{"compound": "zinc-blende GeSi", "space_group": "F-43m", "system": "interstitial Ar, with the pure elements as reservoirs", "method": "HSE06", "remark": "a lower state may be missing; not checked against measurements", "defect formation enthalpy with the Fermi energy at midgap [eV]": 5.86, "most stable charge state with the Fermi level at midgap [e]": 0.00, "charge-state 0 formation energy (E_F at the VB maximum) [eV]": 5.86}
{"compound": "tetragonal BaO3Ti", "system": "In_Ba, atoms exchanged with reservoirs of the pure elements", "method": "HSE06", "remark": "the perfect host is probably unstable at 0 K; not checked against measurements", "defect formation enthalpy with the Fermi energy at midgap [eV]": 4.52, "most stable charge state with the Fermi level at midgap [e]": 1, "charge-state +1 formation energy (E_F at the VB maximum) [eV]": 2.83, "charge-state 0 formation energy (E_F at the VB maximum) [eV]": 5.31, "charge-state -1 formation energy (E_F at the VB maximum) [eV]": 8.03}
{"compound": "zeta-Nb2O5", "system": "As_i, atoms exchanged with reservoirs of the pure elements", "method": "r2SCAN with HSE06 band edges", "remark": "a lower state may be missing; an unsure finite-size correction; not checked against measurements", "defect formation enthalpy with the Fermi energy at midgap [eV]": -1.76, "most stable charge state with the Fermi level at midgap [e]": 5}
{"compound": "cassiterite (O2Sn)", "system": "Ge_Sn, atoms exchanged with reservoirs of the pure elements", "method": "rev-vdW-DF2 with HSE06 band edges", "remark": "not checked against measurements", "defect formation enthalpy with the Fermi energy at midgap [eV]": 0.35, "most stable charge state with the Fermi level at midgap [e]": 0.00}
{"compound": "α-quartz GeO2", "system": "Ti_i, atoms exchanged with reservoirs of the pure elements", "method": "r2SCAN with HSE06 band edges", "remark": "a lower state may be missing; not checked against measurements", "defect formation enthalpy with the Fermi energy at midgap [eV]": -3.67, "most stable charge state with the Fermi level at midgap [e]": 2}
{"compound": "zinc-blende GaP", "space_group": "F-43m", "system": "Si on P's site, with the pure elements as reservoirs", "method": "HSE06", "remark": "not checked against measurements", "defect formation enthalpy with the Fermi energy at midgap [eV]": 1.53, "most stable charge state with the Fermi level at midgap [e]": -1, "charge-state 0 formation energy (E_F at the VB maximum) [eV]": 2.34, "charge-state -1 formation energy (E_F at the VB maximum) [eV]": 2.66}
{"compound": "GaInO4Zn", "space_group": "R3m", "system": "Sn_Zn, atoms exchanged with reservoirs of the pure elements", "method": "r2SCAN with HSE06 band edges", "remark": "not checked against measurements", "defect formation enthalpy with the Fermi energy at midgap [eV]": -1.35, "most stable charge state with the Fermi level at midgap [e]": 2}
{"compound": "trigonal Te", "space_group": "P3121", "system": "Sn_Te, atoms exchanged with reservoirs of the pure elements", "method": "HSE06", "remark": "an unsure finite-size correction; not checked against measurements", "defect formation enthalpy with the Fermi energy at midgap [eV]": 0.18, "most stable charge state with the Fermi level at midgap [e]": -2, "charge-state 0 formation energy (E_F at the VB maximum) [eV]": 0.64, "charge-state -1 formation energy (E_F at the VB maximum) [eV]": 0.72, "charge-state -2 formation energy (E_F at the VB maximum) [eV]": 0.90}